Calculated properties

Formula  System  Functional  Remark  E_surf (mean of both faces) [J/m^2]  Relative energy ΔE referenced to monoclinic P21/c bulk [meV per cation]  Absolute electrostatic potential energy difference between the vacuum regions on either side of the slab [eV]
free-standing (111) slab of monoclinic (P21/c) ZrO2 with 4 cation layers  clean slab  r2SCAN+rVV10  not checked against measurements  1.56  603.1  0.00